First-principles data

Compound, Symmetry, Case, lab value, Theory, Remark, Conduction-band effective mass [m0]
tetragonal TiPbO3, "P4mm, #99", -, -, PBE+SOC, doubtful, 0.72
monoclinic ordered GeS0.5Se0.5, "P2_1/c, #14", -, -, DFT (PBEsol), -, 0.27
monoclinic ordered ZnTe0.75S0.25, "Cc, #9", "P1 configuration, 42% heteroatomic pairs", -, PW91, -, 0.09
monoclinic H4MgO2BrCl, "Cm, #8", -, -, MS2, -, 0.41
monoclinic InSc2Y3N6, "P2/m, #10", +1.5% axial strain in the [100] direction, -, DFT (PBEsol), -, 0.24
Cs2NaAlF6, Fm-3m, -, -, DFT-LDA, -, 0.44
rhombohedral KAsO2, "R-3m, #166", -, -, PW91, -, 0.35
rhombohedral Cr2O3, "R-3c, #167", +1% (11-20) biaxial strain, -, DFT (r2SCAN), doubtful, 2.61
rhombohedral Sc3YO6, "R3, #146", +2.4% axial strain in the [0001] direction, -, DFT (PBEsol), -, 1.54
orthorhombic NbTaSe5, "Pmn2_1, #31", -, -, DFT (PBE), doubtful, 0.76
rhombohedral ordered Ti0.5Hf0.5C, "R3m, #160", -, -, TPSS, -, 0.47
trigonal Al5YN6, "P3m1, #156", -, -, DFT-LDA, doubtful, 0.98
cubic Ba2Si, "Fm-3m, #225", -, -, BLYP+D3(BJ), -, 0.89
orthorhombic TiSnO3, "Amm2, #38", external pressure of 10 GPa, -, DFT (PBEsol), -, 0.78
trigonal CdF2, "P3_121, #152", -, CdF2 (Fm-3m): electron mass = 0.4 m_e, DFT (PBE), -, 0.36
YNbO4, I-4m2, +2% uniaxial strain along [110], -, DFT (r2SCAN), doubtful, 0.50
MgZn3O4, P3m1, "+1.6% uniaxial strain along [1-100], other dimensions held", -, DFT-LDA, -, 0.21
TlCdI3, Cmcm, -, -, DFT (r2SCAN), doubtful, 1.20
monoclinic Mg2GeSiN4, "P2_1, #4", -1% (010) biaxial strain, -, PBE+D3, -, 0.31
tetragonal ordered Ge0.5Si0.5C, "P-4m2, #115", -, -, GFN1-xTB (tight binding), -, 0.38
tetragonal SnZnO2, "P4mm, #99", -, -, RPBE, doubtful, 0.32
rhombohedral CdCs2Se2O6, "R-3m, #166", -0.75% (10-10) biaxial strain, -, DFT (PBE), -, 0.64
tetragonal Zn2Na2O3, "P4_32_12, #96", +2% (100) biaxial strain, -, DFT-LDA, -, 0.24
tetragonal ordered Sc0.5Al0.5N, "P-4m2, #115", -, -, PW91, -, 0.64